ωB97X-D3(BJ) run on gaseous Cu(PMe3), name: (trimethylphosphine)copper finished: d(Cu–P) = 2.281 Å